EuZnSiSe₄ (space group Ama2, orthorhombic)
functional: DFT-LDA
magnetic moment: 1.00 μ_B/atom

Sn4S3Se4Te (space group P3m1), on the lattice of W4S3Se4Te
functional: rev-vdW-DF2
density of states N(E) averaged over approximately E_F ± 0.4 eV: 0.551 states/eV per atom

KLaZr₂O₆ (space group P4/mmm, tetragonal)
functional: PBE0
theoretical E_g (direct): 5.531 eV

ordered Hf₀.₂₅Zr₀.₇₅O₂ (space group P-4m2, tetragonal)
functional: DFT (PBE)
formation energy per atom: -3.39 eV per atom

LuScAl₂O₆ (space group Fm-3m, cubic)
functional: r2SCAN meta-GGA
mean atomic volume: 9.7 Å3/atom

V₂SSe₂ (space group P-3m1, trigonal), at a pressure of 4 GPa
functional: LDA (VWN)
magnetic moment: 0.00 μ_B/atom

Mn4SiGe3 (space group R3), +1.5% biaxial strain in the (11-20) plane
functional: DFT (PBE)
mean atomic volume: 13.3 Å3/atom

Zn₁₀SSe₈Te (space group Cm, monoclinic)
functional: DFT (PBEsol)
shortest center-to-vertex distance in the Te coordination polyhedron: 2.563 Å
largest Te–ligand distance in the first coordination shell: 2.592 Å

gamma-sodium ferrite
functional: DFT (PBEsol)
effective mass of electrons: 3.27 m0

sodium plumbite (Na₂PbO₂) (space group C2/c, monoclinic)
functional: revPBE
remark: doubtful
direction-averaged hole mass m_h (harmonic mean): 6.226 m0

CsW2O6 (space group Fd-3m), +3% biaxial strain in the (001) plane, other dimensions held
functional: DFT (PBE)
average nearest-neighbour interatomic distance: 2.121 Å
shortest center-to-vertex distance in the Cs coordination polyhedron: 3.317 Å
largest Cs–ligand distance in the first coordination shell: 3.439 Å

BiSbTe₃, isolated sheet, under an in-plane biaxial strain of +3%
functional: PBE+D3
EA: 4.86 eV